Calculated properties

amorphous 75.8HfO$_{2}$·24.2La$_{2}$O$_{3}$ | r2SCAN meta-GGA (remark: a learned potential made the glass) | static dielectric constant: 22.8